First-principles data

formula & symmetry & system & theory & surface energy [J/m²] \\
\hline
CaTl3 & Pm-3m & (111) surface, 5.5 Å film & MACE-MPA-0 (machine-learned potential) & 0.38 \\
Pt4Ni & I4/m & (110) surface, 12.9 Å film & PBEsol & 2.50 \\